Computed values

orthorhombic Ba2Pt2Sn (Immm, #71) by DFT-r2SCAN → field gradient Vzz (Pt) 28.8 ×10²¹ V/m², field gradient's asymmetry (Pt) 0.67
tetragonal Sc5Au2Sb (I4/mcm, #140) by DFT-r2SCAN → field gradient Vzz (Au) -20.8 ×10²¹ V/m², field gradient's asymmetry (Au) 0.98, quadrupole coupling size (Au) 275 MHz, highest NQR line (Au) 158 MHz
monoclinic RhPtGe2 (P21/m, #11) by DFT-r2SCAN → field gradient Vzz (Pt) 14.4 ×10²¹ V/m², field gradient's asymmetry (Pt) 0.78
tetragonal FeRhIr2 (P4/mmm, #123) by DFT-r2SCAN → field gradient Vzz (Ir) 4.95 ×10²¹ V/m², field gradient's asymmetry (Ir) 0.00
tetragonal Li3Hg2Tl (P4/mmm, #123) by DFT-r2SCAN → field gradient Vzz (Hg) 0.97 ×10²¹ V/m², field gradient's asymmetry (Hg) 0.00, quadrupole coupling size (Hg) 9.11 MHz, highest NQR line (Hg) 4.55 MHz
monoclinic RbIrF5 (C2/c, #15) by DFT-r2SCAN → field gradient Vzz (Ir) -11.5 ×10²¹ V/m², field gradient's asymmetry (Ir) 0.30
tetragonal Pt2Cu3Au (P4/mmm, #123) by DFT-r2SCAN → field gradient Vzz (Pt) 4.59 ×10²¹ V/m², field gradient's asymmetry (Pt) 0.00, field gradient Vzz (Au) 7.84 ×10²¹ V/m², field gradient's asymmetry (Au) 0.00, quadrupole coupling size (Au) 104 MHz, highest NQR line (Au) 51.9 MHz
monoclinic Sc2IrSi (P21/m, #11) by DFT-r2SCAN → field gradient Vzz (Ir) -20.0 ×10²¹ V/m², field gradient's asymmetry (Ir) 0.68, quadrupole coupling size (Ir) 395 MHz, highest NQR line (Ir) 212 MHz
tetragonal Cr3RhIr4 (I4/mmm, #139) by DFT-r2SCAN → field gradient Vzz (Ir) 6.48 ×10²¹ V/m², field gradient's asymmetry (Ir) 0.48, quadrupole coupling size (Ir) 128 MHz, highest NQR line (Ir) 66.4 MHz
monoclinic CsK3U2Te6 (C2/m, #12) by r2SCAN+rVV10 → field gradient Vzz (Cs) -8.24 ×10²¹ V/m², field gradient's asymmetry (Cs) 0.50, quadrupole coupling size (Cs) 0.683 MHz, highest NQR line (Cs) 0.143 MHz
orthorhombic TiNiIrPt (Pmmm, #47) by DFT-r2SCAN → field gradient Vzz (Ir) 12.1 ×10²¹ V/m², field gradient's asymmetry (Ir) 0.91, quadrupole coupling size (Ir) 239 MHz, highest NQR line (Ir) 135 MHz
cubic Y4MgIr (F-43m, #216) by DFT-r2SCAN → field gradient Vzz (Ir) 29.1 ×10²¹ V/m², field gradient's asymmetry (Ir) 0.00
Mg3HfPt4 (Pmma) by DFT-r2SCAN → field gradient Vzz (Hf) -8.30 ×10²¹ V/m², field gradient's asymmetry (Hf) 0.18, quadrupole coupling size (Hf) 676 MHz, highest NQR line (Hf) 144 MHz
HgZn2TeO6 (C2/c) by DFT-r2SCAN → field gradient Vzz (Hg) -31.1 ×10²¹ V/m², field gradient's asymmetry (Hg) 0.93, quadrupole coupling size (Hg) 291 MHz, highest NQR line (Hg) 165 MHz
orthorhombic LaAu (Cmcm, #63) by DFT-r2SCAN → field gradient Vzz (Au) 18.3 ×10²¹ V/m², field gradient's asymmetry (Au) 0.42
cubic CaIrAs (P213, #198) by DFT-r2SCAN → field gradient Vzz (Ir) 22.1 ×10²¹ V/m², field gradient's asymmetry (Ir) 0.00